Computed values

baddeleyite-type HfO2, N-Ta pair (N(i)–Ta(Hf)), defect charge +1, electron spin 1/2, point symmetry ~C1 by DD-PBE0 on HSE06 geometries (remark: this charge is never the stable one) → total hafnium spin population 0.02 electrons, total nitrogen spin population 0.54 electrons, total oxygen spin population 0.46 electrons, total tantalum spin population -0.02 electrons
a-In–Ga–Zn–O with cation ratio In:Ga:Zn = 2:1:3, O atom (bonded to 1 In, 1 Ga and 2 Zn; 2.24 Å from the defect) at interstitial H (charge -1; as H on metal; nearest metals Zn at 1.6 Å, In at 1.9 Å, Zn at 2.4 Å, Zn at 2.5 Å and Ga at 2.9 Å) by DFT (r2SCAN) (remark: not checked against measurements; a learned potential made the glass; usually not the lowest form at this charge; without the cell's charged background, about 0.2 eV higher per unit of positive charge; with the core hole its sign may differ) → O 1s binding energy shift in the initial-state approximation, relative to the O mean in the pristine film 0.16 eV, change in the atom's initial-state O 1s binding energy on introducing the defect 0.08 eV